HfPdSe<sub>2</sub>Te<sub>2</sub> (Pm) by PBE+D3(BJ) → mean distance from the Pd site to its 6 nearest neighbours 2.678 Å